Relaxed structures from a DFT study of Si on Sb's site in Al2SbAs (P-4m2)

They can include metastable forms and reference structures, such as a clean host or a free molecule. Learned potentials proposed many of the starting structures, and made any amorphous part.

A periodic cell (Al24As12Sb11Si, charge -1), relaxed in r2SCAN+rVV10:
48
Lattice="-4.1789 -8.3578 -5.9181 4.1789 -8.3578 5.9181 -8.3578 4.1789 5.9181" pbc="T T T"
Si -4.176 -8.356 -5.914
As -2.117 -10.44 -2.998
As -6.239 -6.275 -2.998
As -2.116 -6.278 -2.998
Al -2.077 -12.52 -1.619
Al -6.273 -8.357 -1.626
Al -2.087 -8.359 -1.626
Al -6.271 -4.198 -1.618
Al -2.078 -4.194 -1.623
Sb 0.001 -12.552 0.015
Sb -4.169 -12.54 0.002
Sb -8.355 -8.357 -0.001
Sb -4.179 -8.365 -0.006
Sb -0.002 -8.357 0.003
Sb -8.377 -4.182 -0.031
Sb -4.175 -4.174 -0.009
Sb -0.005 -4.162 0.016
Al -0.002 -14.778 1.454
Al -0.003 -1.935 1.456
Al -4.194 -10.453 1.608
Al 0.023 -10.451 1.608
Al -8.363 -6.253 1.59
Al -4.174 -6.267 1.587
Al 0.025 -6.263 1.608
Al -8.363 -2.109 1.59
Al -4.173 -2.078 1.594
As -2.059 -2.084 2.922
As -6.272 -10.473 2.993
As -2.084 -10.448 2.957
As 2.101 -10.42 2.996
As -6.264 -6.269 2.956
As -2.081 -6.268 2.96
As 2.103 -6.291 2.996
As -6.267 -2.091 2.956
Al -6.276 -8.363 4.318
Al -2.073 -8.36 4.327
Al -6.263 -4.178 4.322
Al -2.079 -4.16 4.305
Al -6.283 0.005 4.317
Al -6.433 -12.537 4.447
Al 2.254 -8.353 4.45
Sb -4.174 -8.358 5.922
Sb 0.034 -8.349 5.912
Sb -4.166 -4.177 5.926
Al -4.176 -6.272 7.535
Al -0.013 -6.273 7.534
Al -4.176 -2.082 7.533
As -2.096 -6.242 8.911

A periodic cell (Al24As12Sb11Si, charge +1), relaxed in r2SCAN+rVV10:
48
Lattice="-4.1789 -8.3578 -5.9181 4.1789 -8.3578 5.9181 -8.3578 4.1789 5.9181" pbc="T T T"
As -6.239 -6.286 -2.971
Al -2.083 -12.532 -1.608
Al -6.266 -8.358 -1.591
Al -2.081 -8.36 -1.593
Al -6.249 -4.197 -1.602
Al -2.086 -4.189 -1.612
Sb -4.162 -12.54 0.002
Sb -8.356 -8.351 0.005
Sb -4.172 -8.367 0.003
Sb -8.36 -4.181 -0.032
Sb -4.164 -4.177 -0.002
Al 0.015 -14.815 1.565
Al -4.174 -10.455 1.63
Al -4.164 -6.267 1.613
Al -8.347 -6.247 1.614
Al -8.342 -2.105 1.607
Al -4.168 -2.074 1.615
Al 0.001 -1.907 1.564
Al 0.028 -10.471 1.654
Al 0.027 -6.25 1.656
As -10.452 -6.252 2.94
As -10.444 -2.11 2.94
As -2.067 -2.076 2.949
As -6.26 -10.462 2.986
As -2.076 -10.455 2.97
As -6.258 -6.263 2.965
As -2.078 -6.269 2.972
As 2.113 -6.29 2.991
As -6.261 -2.081 2.965
Al -6.248 -8.358 4.315
Al -2.06 -8.362 4.334
Al -6.244 -4.169 4.319
Al -2.068 -4.167 4.319
Al -6.26 0.019 4.313
Al -6.373 -12.527 4.416
Al 2.231 -8.365 4.442
Sb -8.344 -8.417 5.912
Sb -4.163 -8.356 5.921
Sb 0.039 -8.349 5.907
Sb -8.341 -4.183 5.915
Sb -4.16 -4.169 5.921
Sb -8.353 0.054 5.916
Al -4.164 -6.264 7.545
Al 0.004 -6.278 7.552
Al -4.164 -2.081 7.554
As -6.245 -6.253 8.906
As -2.086 -6.236 8.903
Si -4.158 -4.172 11.769

A periodic cell (Al24As12Sb11Si, atomic moments summing to 0.5 μB), relaxed in r2SCAN+rVV10:
48
Lattice="-4.1789 -8.3578 -5.9181 4.1789 -8.3578 5.9181 -8.3578 4.1789 5.9181" pbc="T T T"
As -6.25 -6.283 -2.988
Al -2.093 -12.525 -1.618
Al -6.276 -8.357 -1.608
Al -2.091 -8.357 -1.61
Al -6.267 -4.197 -1.614
Al -2.096 -4.19 -1.624
Sb -4.18 -8.366 -0.004
Sb -8.374 -4.186 -0.029
Sb -4.178 -4.176 -0.008
Sb -0.004 -4.133 -0.006
Al -0.002 -14.804 1.522
Al -0.003 -1.911 1.522
Al -4.19 -10.454 1.606
Al 0.015 -10.463 1.631
Al -8.355 -6.255 1.593
Al -4.175 -6.268 1.589
Al 0.017 -6.248 1.633
Al -8.354 -2.109 1.588
Al -4.176 -2.076 1.591
As -10.462 -6.253 2.927
As -10.46 -2.106 2.925
As -2.072 -2.075 2.931
As -6.27 -10.47 2.983
As -2.09 -10.451 2.959
As 2.102 -10.428 2.981
As -6.264 -6.269 2.956
As -2.088 -6.265 2.961
As 2.103 -6.287 2.984
As -6.267 -2.09 2.954
Al -6.262 -8.364 4.31
Al -2.076 -8.359 4.325
Al -6.251 -4.177 4.315
Al -2.079 -4.16 4.308
Al -6.268 0.008 4.307
Al -6.397 -12.537 4.419
Al 2.219 -8.359 4.429
Sb -8.356 -8.401 5.913
Sb -4.174 -8.359 5.921
Sb 0.026 -8.348 5.906
Sb -8.352 -4.178 5.913
Sb -4.166 -4.173 5.922
Sb 0.006 -4.182 5.916
Sb -4.181 0 5.921
Al -4.173 -6.269 7.528
Al -0.011 -6.274 7.529
Al -4.172 -2.084 7.534
As -2.095 -6.243 8.899
Si -4.175 -4.177 11.781

A periodic cell (Al48As24Sb23Si, atomic moments summing to 0.5 μB), relaxed in r2SCAN+rVV10:
96
Lattice="0 8.3578 11.8363 8.3578 -12.5367 0 8.3578 12.5367 0" pbc="T T T"
Sb 8.356 -8.416 0.007
Sb 4.172 -4.171 -0.001
Sb 12.538 -4.172 0
Sb 12.54 4.176 -0.001
Sb 8.354 8.419 0.005
Al 8.362 -10.626 1.499
Al 8.36 10.626 1.497
Al 8.36 -6.303 1.595
Al 4.174 -2.073 1.594
Al 8.36 -2.094 1.599
Al 12.546 -2.074 1.596
Al 4.173 2.077 1.594
Al 8.36 2.097 1.601
Al 12.548 2.074 1.592
Al 4.179 6.27 1.59
Al 8.36 6.305 1.596
Al 12.541 6.269 1.589
As 2.068 2.073 2.931
As 14.65 2.071 2.93
As 6.294 10.466 2.928
As 10.424 10.467 2.929
As 6.27 -6.276 2.957
As 10.446 -6.276 2.957
As 6.267 -2.09 2.956
As 10.449 -2.092 2.956
As 6.265 2.093 2.958
As 10.452 2.091 2.956
As 6.269 6.279 2.955
As 10.448 6.278 2.955
Al 6.269 -4.182 4.322
Al 10.444 -4.182 4.324
Al 2.097 -0.001 4.316
Al 6.269 -0.001 4.323
Al 10.444 -0.002 4.324
Al 14.617 -0.002 4.316
Al 2.08 4.158 4.307
Al 6.264 4.184 4.321
Al 10.45 4.183 4.32
Al 14.633 4.156 4.304
Al 6.274 8.381 4.305
Al 10.44 8.38 4.303
Sb 8.354 -8.354 5.913
Sb 8.355 -4.178 5.92
Sb 4.18 -0.006 5.924
Sb 8.355 -0.003 5.921
Sb 12.531 -0.008 5.924
Sb 4.167 4.182 5.913
Sb 8.356 4.187 5.913
Sb 12.543 4.182 5.912
Sb 4.183 8.363 5.909
Sb 8.356 8.366 5.911
Sb 12.527 8.363 5.908
Sb 8.355 12.538 5.91
Al 8.36 -6.268 7.533
Al 8.36 -2.091 7.537
Al 4.182 2.089 7.514
Al 8.36 2.091 7.516
Al 12.538 2.09 7.514
Al 4.161 6.277 7.522
Al 8.359 6.273 7.517
Al 12.558 6.275 7.522
Al 4.161 10.438 7.533
Al 12.56 10.437 7.531
Al 8.361 10.453 7.518
Al 8.36 14.626 7.514
As 6.278 -2.117 8.903
As 10.438 -2.117 8.903
As 6.269 2.088 8.879
As 10.447 2.087 8.878
As 2.082 6.295 8.9
As 6.263 6.27 8.873
As 10.452 6.269 8.872
As 14.634 6.295 8.898
As 6.267 10.449 8.876
As 10.451 10.449 8.877
As 6.269 14.63 8.877
As 10.447 14.631 8.879
Al 6.277 -0.015 10.237
Al 10.437 -0.015 10.236
Al 2.081 4.193 10.236
Al 6.261 4.178 10.24
Al 10.451 4.178 10.24
Al 14.632 4.193 10.236
Al 6.252 8.359 10.245
Al 10.462 8.357 10.243
Al 6.261 12.539 10.242
Al 10.453 12.539 10.242
Al 1.935 8.356 10.359
Al 14.779 8.355 10.359
Si 8.355 -4.177 11.812
Sb 8.355 4.162 11.831
Sb 4.147 8.361 11.818
Sb 8.356 8.361 11.829
Sb 12.562 8.357 11.817
Sb 4.17 12.535 11.835
Sb 8.355 12.559 11.833

A periodic cell (Al48As24Sb23Si, charge -1), relaxed in r2SCAN+rVV10:
96
Lattice="0 8.3578 11.8363 8.3578 -12.5367 0 8.3578 12.5367 0" pbc="T T T"
Sb 8.354 -8.392 0.017
Sb 4.168 -4.173 0.001
Sb 12.539 -4.172 0.002
Sb 8.355 0.003 -0.001
Si 16.712 0.003 0.005
Sb 4.168 4.177 0.001
Sb 8.354 4.19 0.005
Sb 12.54 4.176 0.001
Sb 8.354 8.397 0.013
Al 8.359 -10.611 1.468
Al 8.359 10.614 1.464
Al 8.358 -6.289 1.586
Al 4.171 -2.074 1.594
Al 8.359 -2.091 1.592
Al 12.547 -2.073 1.595
Al 4.17 2.076 1.593
Al 8.359 2.094 1.598
Al 12.548 2.075 1.593
Al 4.178 6.27 1.59
Al 8.359 6.294 1.587
Al 12.539 6.27 1.59
As 2.065 2.078 2.93
As 14.65 2.077 2.93
As 6.295 10.459 2.926
As 10.421 10.459 2.927
As 6.27 -6.269 2.962
As 10.444 -6.27 2.961
As 6.267 -2.09 2.958
As 10.447 -2.09 2.958
As 6.263 2.091 2.961
As 10.451 2.091 2.961
As 6.268 6.274 2.96
As 10.447 6.275 2.96
Al 6.271 -4.179 4.328
Al 10.441 -4.179 4.328
Al 2.093 -0.002 4.302
Al 6.266 -0.002 4.326
Al 10.445 -0.002 4.326
Al 14.617 -0.003 4.302
Al 2.077 4.157 4.302
Al 6.26 4.183 4.324
Al 10.451 4.183 4.324
Al 14.633 4.157 4.302
Al 6.271 8.381 4.304
Al 10.441 8.382 4.304
Sb 8.353 -8.351 5.917
Sb 8.354 -4.175 5.933
Sb 4.173 -0.008 5.923
Sb 8.354 -0.004 5.926
Sb 12.535 -0.008 5.924
Sb 4.161 4.183 5.917
Sb 8.355 4.186 5.918
Sb 12.545 4.183 5.917
Sb 4.181 8.363 5.915
Sb 8.355 8.365 5.913
Sb 12.528 8.362 5.916
Sb 8.354 12.537 5.905
Al 8.359 -6.271 7.532
Al 8.359 -2.086 7.538
Al 4.177 2.089 7.507
Al 8.358 2.093 7.511
Al 12.539 2.089 7.508
Al 4.155 6.276 7.523
Al 8.359 6.276 7.512
Al 12.563 6.276 7.524
Al 4.158 10.44 7.531
Al 12.561 10.44 7.531
Al 8.359 10.454 7.508
Al 8.358 14.623 7.503
As 6.279 -2.114 8.912
As 10.436 -2.115 8.912
As 6.265 2.089 8.877
As 10.448 2.089 8.878
As 2.078 6.294 8.909
As 6.262 6.271 8.875
As 10.452 6.271 8.875
As 14.637 6.295 8.908
As 6.266 10.447 8.878
As 10.449 10.448 8.878
As 6.269 14.626 8.878
As 10.444 14.626 8.878
Al 6.282 -0.008 10.239
Al 10.429 -0.008 10.238
Al 2.072 4.187 10.237
Al 6.26 4.179 10.24
Al 10.45 4.179 10.241
Al 14.638 4.187 10.237
Al 6.249 8.358 10.248
Al 10.463 8.359 10.248
Al 6.262 12.537 10.243
Al 10.449 12.537 10.244
Al 1.919 8.357 10.369
Al 14.793 8.357 10.37
Sb 8.354 4.171 11.835
Sb 4.141 8.359 11.821
Sb 12.567 8.359 11.82

A periodic cell (Al24As12Sb11Si, charge +1), relaxed in HSE06:
48
Lattice="-4.1789 -8.3578 -5.9181 4.1789 -8.3578 5.9181 -8.3578 4.1789 5.9181" pbc="T T T"
Al -4.171 -6.475 -4.284
As -6.258 -6.292 -2.952
Al -2.104 -12.538 -1.604
Al -6.275 -8.355 -1.559
Al -2.086 -8.354 -1.568
Al -6.257 -4.193 -1.587
Al -2.11 -4.178 -1.607
Sb -4.161 -12.537 0.008
Sb -8.364 -8.351 0.026
Sb -4.171 -8.362 0.016
Sb -8.362 -4.183 -0.008
Sb -4.171 -4.177 0.008
Al -4.171 -10.455 1.604
Al -8.338 -6.251 1.601
Al -4.168 -6.266 1.596
Al -8.335 -2.103 1.59
Al -4.17 -2.074 1.592
Al 0.004 -1.884 1.637
Al 0.016 -10.479 1.666
Al 0.015 -6.232 1.668
As -6.255 -10.466 2.973
As -2.083 -10.457 2.975
As -6.255 -6.27 2.97
As -2.084 -6.26 2.975
As -10.432 -6.242 2.961
As -10.428 -2.113 2.958
As -6.257 -2.087 2.966
As -2.083 -2.063 2.967
Al -6.223 -8.373 4.308
Al -2.061 -8.359 4.338
Al -6.225 -4.176 4.319
Al -2.067 -4.164 4.334
Al -6.236 0.017 4.304
Al -6.333 -12.538 4.389
Al 2.178 -8.363 4.403
Sb -8.341 -8.452 5.885
Sb -4.157 -8.361 5.928
Sb 0.033 -8.351 5.917
Sb -8.33 -4.179 5.909
Sb -4.157 -4.171 5.931
Sb -8.349 0.097 5.888
Al -4.156 -6.269 7.516
Al 0.006 -6.273 7.519
Al -4.159 -2.085 7.528
As -6.242 -6.262 8.889
As -2.078 -6.249 8.888
As -6.245 -2.1 8.893
Si -4.162 -4.176 11.7

A periodic cell (Al24As12Sb11Si, net moment 1 μB), relaxed in HSE06:
48
Lattice="-4.1789 -8.3578 -5.9181 4.1789 -8.3578 5.9181 -8.3578 4.1789 5.9181" pbc="T T T"
As -6.261 -6.287 -2.978
Al -2.107 -12.527 -1.614
Al -6.278 -8.357 -1.593
Al -2.097 -8.358 -1.596
Al -6.27 -4.195 -1.609
Al -2.11 -4.188 -1.619
Sb -4.177 -12.536 0.004
Sb -8.361 -8.355 0.007
Sb -4.184 -8.365 0.005
Sb -8.37 -4.184 -0.024
Sb -4.185 -4.178 -0.003
Al -0.004 -14.806 1.547
Al -0.005 -1.91 1.549
Al -4.191 -10.454 1.6
Al 0.012 -10.467 1.632
Al -8.351 -6.253 1.58
Al -4.179 -6.268 1.583
Al 0.014 -6.245 1.634
Al -8.349 -2.107 1.575
Al -4.18 -2.078 1.583
As -10.45 -6.249 2.934
As -10.448 -2.111 2.933
As -2.083 -2.072 2.941
As -6.274 -10.466 2.977
As -2.092 -10.451 2.961
As -6.266 -6.268 2.958
As -2.092 -6.264 2.961
As -6.268 -2.091 2.956
Al -6.246 -8.365 4.308
Al -2.071 -8.358 4.328
Al -6.244 -4.177 4.316
Al -2.077 -4.163 4.315
Al -6.256 0.008 4.306
Al -6.377 -12.538 4.408
Al 2.2 -8.358 4.422
Sb -8.353 -8.413 5.897
Sb -4.166 -8.36 5.921
Sb 0.021 -8.349 5.917
Sb -8.347 -4.178 5.909
Sb -4.164 -4.173 5.92
Sb -8.36 0.058 5.899
Al -4.17 -6.269 7.51
Al -0.013 -6.27 7.518
Al -4.171 -2.084 7.515
As -6.249 -6.255 8.894
As -2.097 -6.249 8.894
As -6.249 -2.102 8.897
Si -4.172 -4.178 11.76

A periodic cell (Al24As12Sb11Si, charge -1), relaxed in HSE06:
48
Lattice="-4.1789 -8.3578 -5.9181 4.1789 -8.3578 5.9181 -8.3578 4.1789 5.9181" pbc="T T T"
As -6.246 -6.276 -2.994
Al -2.078 -12.519 -1.613
Al -6.273 -8.357 -1.619
Al -2.086 -8.36 -1.618
Al -6.274 -4.197 -1.613
Al -2.081 -4.196 -1.618
Sb 0.002 -12.552 0.012
Sb -4.17 -12.538 0.001
Sb -4.18 -8.366 -0.005
Sb 0 -8.357 0.004
Si -12.533 -4.179 0.001
Sb -8.377 -4.182 -0.026
Sb -4.178 -4.176 -0.01
Sb -0.005 -4.161 0.012
Al -0.003 -14.778 1.456
Al -0.002 -1.937 1.458
Al -4.194 -10.453 1.603
Al 0.021 -10.453 1.603
Al -8.361 -6.255 1.584
Al -4.175 -6.268 1.581
Al 0.023 -6.26 1.603
Al -8.36 -2.107 1.586
Al -4.174 -2.079 1.587
As -10.468 -6.26 2.923
As -10.469 -2.102 2.923
As -2.065 -2.083 2.926
As -6.274 -10.468 2.991
As -2.086 -10.447 2.958
As 2.102 -10.426 2.992
As -6.263 -6.268 2.957
As -2.083 -6.268 2.959
As 2.103 -6.286 2.993
As -6.265 -2.092 2.958
Al -6.273 -8.361 4.323
Al -2.07 -8.359 4.331
Al -6.261 -4.178 4.328
Al -2.077 -4.161 4.308
Al -6.281 0.003 4.323
Al -6.426 -12.537 4.445
Al 2.249 -8.355 4.45
Sb -4.171 -8.357 5.922
Sb 0.031 -8.348 5.915
Sb -4.164 -4.174 5.923
Sb -4.175 -0.001 5.916
Al -4.176 -6.27 7.527
Al -0.014 -6.27 7.528
Al -4.177 -2.081 7.527
As -2.099 -6.248 8.909

A periodic cell (Al24As12Sb11Si, charge +1), relaxed in DD-RSH-CAM:
48
Lattice="-4.1789 -8.3578 -5.9181 4.1789 -8.3578 5.9181 -8.3578 4.1789 5.9181" pbc="T T T"
Al -4.176 -6.475 -4.286
As -6.263 -6.29 -2.952
Al -2.11 -12.535 -1.603
Al -6.271 -8.355 -1.565
Al -2.094 -8.354 -1.571
Al -6.258 -4.192 -1.588
Al -2.118 -4.181 -1.608
Sb -4.164 -12.536 0.013
Sb -4.173 -8.364 0.018
Sb -8.359 -8.349 0.025
Sb -8.362 -4.184 -0.004
Sb -4.174 -4.176 0.011
Al -4.173 -10.454 1.606
Al -8.334 -6.253 1.603
Al -4.167 -6.266 1.593
Al -8.332 -2.106 1.592
Al -4.17 -2.073 1.589
Al 0.003 -1.881 1.635
Al 0.014 -10.478 1.675
Al 0.014 -6.233 1.677
As -6.256 -10.466 2.975
As -2.087 -10.455 2.978
As -6.252 -6.27 2.968
As -2.088 -6.261 2.977
As -10.428 -6.242 2.957
As -10.426 -2.113 2.953
As -6.255 -2.09 2.964
As -2.086 -2.065 2.965
Al -6.217 -8.372 4.306
Al -2.063 -8.358 4.338
Al -6.218 -4.177 4.316
Al -2.065 -4.164 4.332
Al -6.231 0.012 4.302
Al -6.335 -12.539 4.391
Al 2.172 -8.363 4.403
Sb -8.34 -8.442 5.879
Sb -4.156 -8.363 5.934
Sb 0.029 -8.349 5.918
Sb -8.329 -4.179 5.902
Sb -4.155 -4.17 5.935
Sb -8.35 0.089 5.882
Al -4.151 -6.268 7.518
Al 0.003 -6.274 7.52
Al -4.156 -2.082 7.528
As -6.235 -6.264 8.888
As -2.079 -6.251 8.891
As -6.238 -2.098 8.895
Si -4.163 -4.177 11.701

A periodic cell (Al24As12Sb11Si, net moment 1 μB), relaxed in DD-RSH-CAM:
48
Lattice="-4.1789 -8.3578 -5.9181 4.1789 -8.3578 5.9181 -8.3578 4.1789 5.9181" pbc="T T T"
As -6.26 -6.287 -2.98
Al -2.105 -12.526 -1.615
Al -6.278 -8.357 -1.595
Al -2.096 -8.358 -1.598
Al -6.269 -4.196 -1.61
Al -2.108 -4.189 -1.62
Sb -4.176 -12.536 0.004
Sb -8.361 -8.355 0.007
Sb -4.184 -8.365 0.004
Sb -8.371 -4.184 -0.025
Sb -4.184 -4.178 -0.004
Al -0.004 -14.806 1.543
Al -0.005 -1.909 1.545
Al -4.191 -10.454 1.601
Al 0.013 -10.466 1.633
Al -8.352 -6.253 1.582
Al -4.178 -6.268 1.584
Al 0.014 -6.246 1.635
Al -8.35 -2.107 1.577
Al -4.18 -2.077 1.584
As -10.452 -6.25 2.933
As -10.45 -2.11 2.932
As -2.082 -2.072 2.94
As -6.274 -10.466 2.978
As -2.092 -10.451 2.961
As -6.266 -6.269 2.958
As -2.091 -6.264 2.961
As -6.268 -2.091 2.956
Al -6.248 -8.365 4.308
Al -2.071 -8.358 4.327
Al -6.244 -4.177 4.316
Al -2.076 -4.163 4.313
Al -6.258 0.008 4.306
Al -6.38 -12.537 4.409
Al 2.203 -8.358 4.423
Sb -8.354 -8.411 5.899
Sb -4.166 -8.36 5.921
Sb 0.022 -8.349 5.915
Sb -8.348 -4.178 5.908
Sb -4.164 -4.173 5.92
Sb -8.36 0.056 5.901
Al -4.17 -6.269 7.513
Al -0.013 -6.27 7.52
Al -4.172 -2.084 7.518
As -6.25 -6.254 8.895
As -2.097 -6.248 8.895
As -6.249 -2.103 8.898
Si -4.172 -4.178 11.762

A periodic cell (Al24As12Sb11Si, charge -1), relaxed in DD-RSH-CAM:
48
Lattice="-4.1789 -8.3578 -5.9181 4.1789 -8.3578 5.9181 -8.3578 4.1789 5.9181" pbc="T T T"
Si -4.175 -8.356 -5.914
As -2.117 -10.44 -2.997
As -6.24 -6.276 -2.997
As -2.117 -6.278 -2.998
Al -2.076 -12.52 -1.611
Al -6.274 -8.356 -1.617
Al -2.086 -8.359 -1.618
Al -6.271 -4.198 -1.61
Al -2.077 -4.194 -1.615
Sb 0.001 -12.551 0.014
Sb -4.168 -12.54 0
Sb -4.179 -8.365 -0.008
Sb -0.002 -8.357 0.003
Sb -8.377 -4.182 -0.03
Sb -4.174 -4.174 -0.011
Sb -0.004 -4.162 0.015
Al -0.003 -14.778 1.446
Al -0.004 -1.935 1.448
Al -4.193 -10.453 1.599
Al 0.022 -10.452 1.6
Al -8.364 -6.254 1.584
Al -4.173 -6.267 1.578
Al 0.023 -6.262 1.599
Al -8.363 -2.109 1.583
Al -4.172 -2.078 1.585
As -2.059 -2.084 2.924
As -6.272 -10.474 2.993
As -2.084 -10.448 2.958
As 2.1 -10.42 2.997
As -6.262 -6.268 2.956
As -2.082 -6.269 2.961
As 2.103 -6.291 2.996
As -6.266 -2.092 2.956
Al -6.276 -8.363 4.324
Al -2.073 -8.36 4.336
Al -6.261 -4.178 4.33
Al -2.079 -4.161 4.313
Al -6.283 0.005 4.324
Al -6.432 -12.537 4.455
Al 2.255 -8.353 4.459
Sb -4.176 -8.358 5.922
Sb 0.034 -8.349 5.91
Sb -4.166 -4.177 5.927
Sb -4.178 0.001 5.917
Al -4.177 -6.272 7.528
Al -0.012 -6.273 7.524
Al -4.177 -2.081 7.526
As -2.095 -6.241 8.912
